Calculations on tetragonal Hf2Zr2Si3GeO16 [P-4m2] with SevenNet-0 (machine-learned potential) yield an energy of formation of -3.02 eV/atom.
Calculations on cubic Cs8N2BrCl [F-43m] with DFT-PBE (remark: doubtful: it includes the strain energy of another functional's geometry) yield an energy of formation of -0.19 eV/atom.
With DFT-r2SCAN, we obtain for monoclinic HfZrO2STe [P21] (remark: doubtful: it includes the strain energy of another functional's geometry) an energy of formation of -2.47 eV/atom.
With PET-OMAD-S+D3(BJ) (machine-learned potential), we obtain for a 2D sheet of monoclinic GaTe (1-layer-thick film) an energy of formation of -0.14 eV/atom.
Calculations on monoclinic NiAl2 [P21/m] with PET-OMat-S (machine-learned potential) yield an energy of formation of -0.32 eV/atom.
Calculations on rhombohedral LaY [R-3m] with PET-OMat-S (machine-learned potential) yield an energy of formation of 0.01 eV/atom.
With DFT (LDA), we obtain for Ti2NbN3 [I4/mmm] (remark: doubtful: it includes the strain energy of another functional's geometry) an energy of formation of -2.16 eV/atom.
With DFT (LDA), we obtain for a sheet of Ge4SSeTe2 [Pm] (1 layer) (remark: doubtful: it includes the strain energy of another functional's geometry) an energy of formation of -0.07 eV/atom.
With MACE-MPA-0 (machine-learned potential), we obtain for monoclinic Ca6Ge2SO [C2/m] an energy of formation of -1.31 eV/atom.
In experiments on CuCl (F-43m), the formation enthalpy is -134.7 kJ/mol, or -0.698 eV/atom (zincblende, 298 K). Calculations on zinc-blende CuCl with DFT (LDA) (remark: doubtful: it includes the strain energy of another functional's geometry) yield an energy of formation of -0.50 eV/atom.
With PW91, we obtain for cubic Na2BiNbO6 [Fm-3m] (remark: doubtful: it includes the strain energy of another functional's geometry) an energy of formation of -1.75 eV/atom.
With PET-OMAD-S (machine-learned potential), we obtain for tetragonal Pt5Au3 [I4/mmm] an energy of formation of 0.06 eV/atom.
Measurements on GeTe (R3m) find a formation enthalpy of -0.174 eV/atom. With DFT-PBEsol, we obtain for alpha-GeTe [R3m] (remark: doubtful: it includes the strain energy of another functional's geometry) an energy of formation of -0.08 eV/atom.
Calculations on orthorhombic Nb4Zn2AgAl6Si3 [Pmm2] with PET-OMat-S (machine-learned potential) yield an energy of formation of -0.27 eV/atom.
Calculations on rhombohedral Sn2GeSi [R3m] with DFT-PBE yield an energy of formation of 0.10 eV/atom.
Calculations on orthorhombic Pt2Pd4Si3 [Amm2] with optB88-vdW yield an energy of formation of -0.58 eV/atom.